Calculated properties

* V_O near the m-HfO<sub>2</sub>(001)/a-SiO<sub>2</sub> interface, 0.8 Å into the monoclinic HfO2 from interface 2, at a site bonded to 2 Hf: TASK (remark: one site in one model; shallow levels aren't counted) q<sub>stable</sub> at E<sub>F</sub> = E<sub>VBM</sub> of monoclinic HfO<sub>2</sub> 2 e, lowest-energy charge state with E<sub>F</sub> at the CBM of monoclinic HfO<sub>2</sub> -1 e